[LDA] CdI2-type tin diselenide, two-dimensional crystal, 1 monolayer: ionisation energy = 6.12 eV
[LDA] Sc2Ge2S5 (P-3m1), sheet, 1 layer: ionisation energy = 6.29 eV
[optB88-vdW] CsCl, (001) film, about 14 Å thick: ionisation energy = 5.98 eV
[LDA] InGaAl2N4 (Cm), (010) face, t_film = 8.1 Å: ionisation energy = 5.70 eV
[PBEsol] Ag2Se (Cmcm), (010) surface, 15.5 Å film: ionisation energy = 5.14 eV
[r2SCAN] K2Zn6O7 (P42/mnm), (110) surface, 7.7 Å film: ionisation energy = 3.27 eV
[HSE06@PBE] zinc selenide, slab model of the (10-10) surface, thickness ≈ 14 Å, Te substituted for the outermost Se: ionisation energy = 5.35 eV
[PBE] SnSi2Ge3 (I-4m2), (100) face, 6.1 Å thick hydrogen-passivated film: ionisation energy = 4.52 eV
[PBE+D3(BJ)] GaAlO3 (R3m), two-dimensional crystal, 1 monolayer (remark: doubtful): ionisation energy = 5.92 eV
[PBE] In3NPAs (Cm), (010) face, t_film = 8.1 Å: ionisation energy = 5.12 eV
[PBE] K4NaCl5 (C2/m), (100) face, t_film = 12.8 Å: ionisation energy = 4.82 eV
[r2SCAN+D3(BJ)] M'-yttrium tantalate, (010) face, t_film = 5.5 Å: ionisation energy = 7.97 eV
[PBE] Cs6InAs3 (P21/m), (010) face, t_film = 6.5 Å: ionisation energy = 1.87 eV
[rev-vdW-DF2] CdPSe3 (R-3), two-dimensional crystal, 1 monolayer: ionisation energy = 5.78 eV
[LDA] Tl2O, N substituting for O in a sheet, 1 in 12: ionisation energy = 4.70 eV
[HSE06@PBE] HfO2 (Pca21), (100) surface, 7.8 Å film: ionisation energy = 8.45 eV